DFT results

molybdenum trioxide (MoO₃) [Pm3̄m] by DFT-PBE (remark: doubtful) => density of states within about 0.4 eV of the Fermi level 0.201 states/eV per atom
TaCo₃ [I4/mmm] by PW91 => density of states within about 0.4 eV of the Fermi level 1.139 states/eV per atom, spin polarisation near the Fermi level -28.56 %, largest spin moment on one atom 0.906 μB
Li₂VS₂ [Fmm2] by DFT-PBE => density of states within about 0.4 eV of the Fermi level 0.487 states/eV per atom, spin polarisation near the Fermi level 33.06 %, largest spin moment on one atom 1.458 μB
Sn₂S₂TeSe [P3m1], superlattice with 2/2 periodicity by DFT (LDA) => density of states within about 0.4 eV of the Fermi level 0.275 states/eV per atom
Li2MgAg [P4/mmm], 1 + 1 superlattice by DFT (LDA) => density of states within about 0.4 eV of the Fermi level 0.352 states/eV per atom
AgGaO2 [P3m1] by r2SCAN+rVV10 (remark: doubtful) => density of states within about 0.4 eV of the Fermi level 0.137 states/eV per atom
ZrSnS₂TeSe [P3m1], superlattice with 1/1 periodicity by PBE+D3(BJ) => density of states within about 0.4 eV of the Fermi level 0.295 states/eV per atom
Ti₂TaNbRu₄ [P4/mmm], superlattice with 1/1 periodicity by DFT-PBE => density of states within about 0.4 eV of the Fermi level 0.700 states/eV per atom
1T-titanium diselenide by SCAN (remark: doubtful) => density of states within about 0.4 eV of the Fermi level 0.236 states/eV per atom
PtPdSiGe [Pc], superlattice with 2/2 periodicity by DFT-PBE => density of states within about 0.4 eV of the Fermi level 0.310 states/eV per atom
TaWN₂ [P6̄m2] by DFT-PBEsol => density of states within about 0.4 eV of the Fermi level 0.388 states/eV per atom
ordered PtGe₀.₅Si₀.₅ [Pmn2₁] by revPBE => density of states within about 0.4 eV of the Fermi level 0.266 states/eV per atom
PdNiTe₂Se₂ [P2], superlattice with 2/2 periodicity by DFT-r2SCAN => density of states within about 0.4 eV of the Fermi level 0.454 states/eV per atom
FeW [P4/nmm], superlattice with 2/2 periodicity by RPBE (remark: not the ground state) => density of states within about 0.4 eV of the Fermi level 0.900 states/eV per atom, spin polarisation near the Fermi level -1.74 %, largest spin moment on one atom 1.812 μB
Sc₂TaNbRu₄ [P4/mmm], superlattice with 1/1 periodicity by DFT-PBE => density of states within about 0.4 eV of the Fermi level 0.266 states/eV per atom
ZrTaGe2Si2 [P2], 2 + 2 superlattice by DFT-PBEsol => density of states within about 0.4 eV of the Fermi level 0.288 states/eV per atom
SrPd₂AsSb [I4mm] by DFT (LDA) => density of states within about 0.4 eV of the Fermi level 0.417 states/eV per atom
La₂Pt₂SiGe [Imm2], superlattice with 1/1 periodicity by DFT-PBE => density of states within about 0.4 eV of the Fermi level 0.663 states/eV per atom
IrNi₂Cu₃ [P3m1] by AM05 => density of states within about 0.4 eV of the Fermi level 1.022 states/eV per atom, spin polarisation near the Fermi level -26.79 %, largest spin moment on one atom 0.627 μB
CeCu2SiGe [I4mm] by DFT-PBEsol => density of states within about 0.4 eV of the Fermi level 1.067 states/eV per atom, spin polarisation near the Fermi level 41.91 %, largest spin moment on one atom 0.382 μB
ZrCrCN [P3m1] by DFT-PBEsol => density of states within about 0.4 eV of the Fermi level 0.682 states/eV per atom, spin polarisation near the Fermi level 50.75 %, largest spin moment on one atom 1.398 μB
Cu4O2SeS [P2], 1 + 1 superlattice by MS2 => density of states within about 0.4 eV of the Fermi level 0.411 states/eV per atom
Pt₃Pb₂TeS [R3m] by DFT-PBEsol => density of states within about 0.4 eV of the Fermi level 0.342 states/eV per atom
Ta4MoWCo2 [P4/mmm], 1 + 1 superlattice by DFT (LDA) => density of states within about 0.4 eV of the Fermi level 0.808 states/eV per atom, spin polarisation near the Fermi level 12.99 %, largest spin moment on one atom 0.830 μB
ZrNbCN [P4/mmm], superlattice with 1/1 periodicity by WC => density of states within about 0.4 eV of the Fermi level 0.374 states/eV per atom
Ta2Mo2CN [P2/m] by DFT-PBEsol => density of states within about 0.4 eV of the Fermi level 0.476 states/eV per atom
SrScSi4 [I-4m2] by DFT-PBEsol => density of states within about 0.4 eV of the Fermi level 0.376 states/eV per atom
CoRuO₃ [R3c] by DFT-PBE (remark: not the ground state) => density of states within about 0.4 eV of the Fermi level 1.001 states/eV per atom, spin polarisation near the Fermi level -9.09 %
Hf₂CoP [P2₁/m] by DFT-PBEsol => density of states within about 0.4 eV of the Fermi level 0.740 states/eV per atom
Ru₂Co₃Ni₃ [P4̄m2] by DFT-PBEsol => density of states within about 0.4 eV of the Fermi level 1.397 states/eV per atom, spin polarisation near the Fermi level -17.21 %, largest spin moment on one atom 1.721 μB
Cd2TeSe [P4/mmm], 1 + 1 superlattice by PW91 (remark: doubtful) => density of states within about 0.4 eV of the Fermi level 0.276 states/eV per atom
PtAg₄ [R3̄m] by LAK => density of states within about 0.4 eV of the Fermi level 0.289 states/eV per atom